We ran HSE06 on the neutral copper self-interstitial in Sc4ZrCu in P4/mmm, #123 (24 atoms per supercell) and found that its DOS near EF (about ±0.4 eV) is 0.815 states/eV per atom.

We ran PBEsol on a silver atom occupying a palladium lattice site (14-fold site) in Pd3Si in I-4, #82 (with 8.33% silver) and found that its DOS near EF (about ±0.4 eV) is 0.408 states/eV per atom.

When an aluminum atom occupying a tin lattice site in TaSn2S4Se2 in P-3m1, #164 (1-in-8 replacement) is calculated with HISS, the DOS near EF (about ±0.4 eV) is 0.240 states/eV per atom.

We ran PBEsol on Mg2MnNi3 in P6_3/mmc, #194 and found that its DOS near EF (about ±0.4 eV) is 0.684 states/eV per atom, its spin polarisation near the Fermi level is 15.37 % and its largest local magnetic moment (spin contribution) is 2.942 Bohr magnetons.

We ran BEEF-vdW on manganese aluminum in Pm-3m, #221 and found that its DOS near EF (about ±0.4 eV) is 0.982 states/eV per atom, its spin polarisation near the Fermi level is -75.12 % and its largest local magnetic moment (spin contribution) is 1.869 Bohr magnetons. Measurements on MnAl (τ, P4/mmm) find an ordered moment of 1.94 μB (for Mn).

When Zn substituting for Ag (next to 9 Ag and 1 Sc) in ScAg5 in P4/mmm (1 in 20) is calculated with PBEsol, the DOS near EF (about ±0.4 eV) is 0.441 states/eV per atom.

When Ru7Rh2Pt5 in P3m1, #156 is calculated with PBEsol, the DOS near EF (about ±0.4 eV) is 1.177 states/eV per atom, the polycrystalline shear modulus in the Voigt-Reuss-Hill approximation is 104.2 GPa, the E_Hill is 281.1 GPa, the elastic stiffness constant C11 is 520.0 GPa, the elastic stiffness constant C12 is 210.6 GPa and the elastic stiffness constant C13 is 209.6 GPa.

When YSi3 in I4/mmm, #139 is calculated with HISS, the DOS near EF (about ±0.4 eV) is 0.283 states/eV per atom.

We ran HSE12s on a neutral Mo vacancy in SnMoSe4 in Cm (36-atom cell) and found that its DOS near EF (about ±0.4 eV) is 0.211 states/eV per atom.

When Fe3PtNi4 in Pmmm, #47 is calculated with r2SCAN, the DOS near EF (about ±0.4 eV) is 0.705 states/eV per atom, the spin polarisation near the Fermi level is -57.69 % and the largest local magnetic moment (spin contribution) is 3.209 Bohr magnetons.

We ran r2SCAN on an indium atom occupying a tin lattice site in MgZr6Sn in P-6m2, #187 (1-in-6 replacement) and found that its DOS near EF (about ±0.4 eV) is 0.886 states/eV per atom.

When a sulfur atom occupying a carbon lattice site in Ta4NbC4 in I4/m, #87 (1-in-16 replacement) is calculated with r²SCAN+rVV10, the DOS near EF (about ±0.4 eV) is 0.333 states/eV per atom.

When V substituting for Ta (site 1 of 2) in 4Hb-TaS2 in P63/mmc (1 in 12) is calculated with r2SCAN (remark: doubtful: the cells may be in different spin or electronic states, so their differences needn't come from the stated change), the DOS near EF (about ±0.4 eV) is 0.460 states/eV per atom, the spin polarisation near the Fermi level is -2.10 % and the net spin magnetisation per cell is 4.312 Bohr magnetons.

When a selenium atom occupying a tellurium lattice site in Zr5Te4 in I4/m, #87 (1-in-12 replacement) is calculated with r2SCAN, the DOS near EF (about ±0.4 eV) is 0.632 states/eV per atom.

We ran r²SCAN+rVV10+SOC on a hafnium atom occupying a titanium lattice site (3-fold site) in Ti2W2C3 in R3m, #160 (1-in-8 replacement) and found that its DOS near EF (about ±0.4 eV) is 0.408 states/eV per atom.

When Pb substituting for Al in Rh3Ga2Al2 in R-3m (1 in 8) is calculated with HSE12s+SOC, the DOS near EF (about ±0.4 eV) is 0.342 states/eV per atom.

When a cadmium atom occupying a palladium lattice site in La2Ir3PdAl4 in P-4m2, #115 (1-in-4 replacement) is calculated with HSE06, the DOS near EF (about ±0.4 eV) is 0.539 states/eV per atom.

We ran r2SCAN on Pt12Te15I in R3m, #160 and found that its DOS near EF (about ±0.4 eV) is 0.339 states/eV per atom.

When a platinum atom occupying a palladium lattice site (site 1 of 3) in La2Pd3Si3 in Pmmn, #59 (1-in-12 replacement) is calculated with r2SCAN, the DOS near EF (about ±0.4 eV) is 0.548 states/eV per atom.

When a neutral Y vacancy (8-fold site) in Y5Sb3 in P63/mcm (32-atom cell) is calculated with SOGGA11, the DOS near EF (about ±0.4 eV) is 0.765 states/eV per atom.

We ran r²SCAN+SOC on a molybdenum atom occupying a titanium lattice site in α-TiAu (1-in-16 replacement) and found that its DOS near EF (about ±0.4 eV) is 0.558 states/eV per atom.

When Ru6IrAg in P4/mmm, #123 is calculated with BLYP, the DOS near EF (about ±0.4 eV) is 1.200 states/eV per atom.

We ran PBEsol on a silicon atom occupying a carbon lattice site (next to 6 Ti) in Zr2WTi2C5 in R-3m, #166 (1-in-20 replacement) and found that its DOS near EF (about ±0.4 eV) is 0.272 states/eV per atom.

We ran PBEsol on Zr2Nb2Ta4Si3Ge in I4mm, #107 and found that its DOS near EF (about ±0.4 eV) is 0.460 states/eV per atom and its energy relative to the composition-weighted average of ZrNbTa2Ge2 and ZrNbTa2Si2 in their P4mm forms is -3.502 meV atom⁻¹.